Computed values

lanthanum orthotantalate(100) surface (space group I-4m2), 6.0 Å thick film | MACE-MPA-0 (machine-learned potential) | E<sub>surf</sub>: 0.69 J/m²